Sr5N2Se2 (C2/m), ε_biax = -1.5% in the (001) plane
functional: r²SCAN
mean electron mass: 0.29 m_e

Mg4KAs3 (P4/mmm)
functional: optPBE-vdW
mean electron mass: 0.40 m_e

CdZnMg4O6 (C2), uniaxial strain ε = -1% along [010]
functional: HSE06
mean electron mass: 0.31 m_e

CdCuAgSiS4 (I-4)
functional: HSE06
mean electron mass: 0.22 m_e